Simulation summary

1. near-interface V_O–N complex for a-Al2O3 on SnO(001), d_int = 2.7 Å (in SnO, from interface #1): HISS (remark: one site in one model; includes a wider rearrangement of the stack; a lower state of another sort isn't counted; not checked against measurements) passivation reaction energy (negative if exothermic) exchanging atoms with N2 molecules (Fermi level at mid-gap of SnO) 1.20 eV, passivation reaction energy (negative if exothermic) from NH3, releasing 3/2 H2 (Fermi level at mid-gap of SnO) 2.43 eV
2. an O vacancy with added N near the interface of SiO2 on Si0.75Ge0.25(001) strained to Si, 0.3 Å into the Si0.75Ge0.25 from interface 1: HISS (remark: one site in one model; not checked against measurements) passivation reaction energy (negative if exothermic) exchanging atoms with N2 molecules (Fermi level at mid-gap of Si0.75Ge0.25) -1.14 eV, passivation reaction energy (negative if exothermic) from NH3, releasing 3/2 H2 (Fermi level at mid-gap of Si0.75Ge0.25) 0.09 eV
3. normal Si-Si bond with an extra N atom near the interface of SiO2 on the (001) face of Si0.5Ge0.5 strained to Si, d_int = 1.6 Å (in Si0.5Ge0.5, from interface #1): r2SCAN meta-GGA (remark: one site in one model; the defect moves or rebonds away from this site; not checked against measurements) passivation reaction energy (negative if exothermic) exchanging atoms with N2 molecules (Fermi level at mid-gap of Si0.5Ge0.5) -1.39 eV, passivation reaction energy (negative if exothermic) from NH3, releasing 3/2 H2 (Fermi level at mid-gap of Si0.5Ge0.5) -0.40 eV